First-principles data

α-niobium hemicarbide (#62), (010) face, 9.2-Å-thick slab by GGA-PBEsol → γ<sub>surf</sub> 3.34 J/m²
Ti3ZnN (P63/mmc), (10-10) surface, 4.9 Å film by HSE (remark: doubtful: it includes the strain energy of another functional's geometry) → γ<sub>surf</sub> 2.18 J/m²
tetragonal Ag1 Bi1 S1 Te1 (#129), (100) face, 4.7-Å-thick slab by PET-MAD-S 1.6 (machine-learned potential) → γ<sub>surf</sub> 0.16 J/m²
trigonal Ba1 Sb2 Zn2 (#164), (11-20) face, 9.1-Å-thick slab by DFT-LDA (remark: doubtful: it includes the strain energy of another functional's geometry) → γ<sub>surf</sub> 0.51 J/m²
orthorhombic Pt1 Ta5 (#65), (010) face, 6.7-Å-thick slab by r²SCAN → γ<sub>surf</sub> 3.11 J/m²
tetragonal Ga1 Ti3 Zn2 (#123), (110) face, 7.9-Å-thick slab by HSE (remark: doubtful: it includes the strain energy of another functional's geometry) → γ<sub>surf</sub> 1.84 J/m²
cubic Ga1 Mg1 Pd2 (#225), (110) face, 6.5-Å-thick slab by BLYP (remark: doubtful: it includes the strain energy of another functional's geometry) → γ<sub>surf</sub> 0.61 J/m²
rhombohedral Ag3 Pt2 (#166), (10-11) face, 4.8-Å-thick slab by HSE (remark: doubtful: it includes the strain energy of another functional's geometry) → γ<sub>surf</sub> 1.37 J/m²
tetragonal Cs1 Gd1 Te4 (#125), (100) face, 13.5-Å-thick slab by r²SCAN → γ<sub>surf</sub> 0.35 J/m²
cubic Ca1 Ge1 Sr1 (#216), (110) face, 7.8-Å-thick slab by PBEsol+D3(BJ) (remark: doubtful: it includes the strain energy of another functional's geometry) → γ<sub>surf</sub> 0.96 J/m²
monoclinic C2 O1 Zr3 (#12), (010) face, 4.9-Å-thick slab by HISS (remark: doubtful: it includes the strain energy of another functional's geometry) → γ<sub>surf</sub> 2.65 J/m²
monoclinic Cr2 Hf1 N5 Zr2 (#12), (010) face, 8.9-Å-thick slab by HSE (remark: doubtful: it includes the strain energy of another functional's geometry) → γ<sub>surf</sub> 1.00 J/m²
tetragonal Fe5 Ni1 Pd2 Pt2 (#99), (110) face, 7.5-Å-thick slab by HSE (remark: doubtful: it includes the strain energy of another functional's geometry) → γ<sub>surf</sub> 1.80 J/m²
orthorhombic C1 Hf3 Si1 (#63), (110) face, 6.5-Å-thick slab by GGA-PBEsol → γ<sub>surf</sub> 2.67 J/m²
rhombohedral Ag1 Al1 Au4 Mg2 (#166), (11-20) face, 4.5-Å-thick slab by GGA-PBEsol → γ<sub>surf</sub> 0.99 J/m²
trigonal O8 Si1 Sr1 V2 (#147), (10-10) face, 9.2-Å-thick slab by HISS (remark: doubtful: it includes the strain energy of another functional's geometry) → γ<sub>surf</sub> 0.72 J/m²
tetragonal Al2 As2 In1 Sb1 (#119), (100) face, 8.5-Å-thick slab by r²SCAN+D4+SOC → γ<sub>surf</sub> 0.75 J/m²
NbCoGe (Pnma), (010) surface, 5.6 Å film by PET-OMat-S (machine-learned potential) → γ<sub>surf</sub> 2.33 J/m²
ZrTiC2 (R-3m), (11-20) surface, 6.4 Å film by HSE (remark: doubtful: it includes the strain energy of another functional's geometry) → γ<sub>surf</sub> 3.35 J/m²
tetragonal Al2 Ni1 Ti1 (#123), (110) face, 4.0-Å-thick slab by r²SCAN (remark: doubtful: it includes the strain energy of another functional's geometry) → γ<sub>surf</sub> 1.75 J/m²
tetragonal Nb1 Sb1 Ti1 (#107), (100) face, 5.3-Å-thick slab by vdW-DF3-opt2 (remark: doubtful: it includes the strain energy of another functional's geometry) → γ<sub>surf</sub> 1.93 J/m²
monoclinic H1 Lu1 O1 Se1 (#11), (100) face, 5.1-Å-thick slab by r²SCAN → γ<sub>surf</sub> 0.53 J/m²
monoclinic Ba3 Bi4 Sc2 (#12), (010) face, 7.4-Å-thick slab by PET-OMat-S (machine-learned potential) → γ<sub>surf</sub> 0.56 J/m²
monoclinic Bi1 Cu1 S3 Sr1 (#11), (010) face, 5.9-Å-thick slab by PBEsol+D3(BJ) (remark: doubtful: it includes the strain energy of another functional's geometry) → γ<sub>surf</sub> 1.08 J/m²
orthorhombic Mo2 Ta2 W1 (#42), (010) face, 4.6-Å-thick slab by GGA-PBEsol → γ<sub>surf</sub> 2.98 J/m²
rhombohedral ordered Hf<sub>0.5</sub>Ti<sub>0.5</sub>N (#166), (11-20) face, 7.7-Å-thick slab by optB88-vdW (remark: doubtful: it includes the strain energy of another functional's geometry) → γ<sub>surf</sub> 3.09 J/m²
Sr2As (I4/mmm), (100) surface, 4.8 Å film by GGA-PBEsol → γ<sub>surf</sub> 0.34 J/m²
monoclinic La6 P1 Sb5 (#12), (010) face, 13.5-Å-thick slab by GGA-PBEsol → γ<sub>surf</sub> 1.00 J/m²
monoclinic I3 In1 Sn1 (#12), (110) face, 8.6-Å-thick slab by GGA-PBEsol → γ<sub>surf</sub> 0.15 J/m²
cubic Cu2 Hf1 In1 (#225), (110) face, 4.5-Å-thick slab by r²SCAN → γ<sub>surf</sub> 1.47 J/m²
Mg2Sc6N (Fm-3m), (111) surface, 10.4 Å film by r²SCAN → γ<sub>surf</sub> 1.29 J/m²
tetragonal ordered RuGe<sub>0.25</sub>Si<sub>0.75</sub> (#123), (110) face, 8.3-Å-thick slab by HSE (remark: doubtful: it includes the strain energy of another functional's geometry) → γ<sub>surf</sub> 1.80 J/m²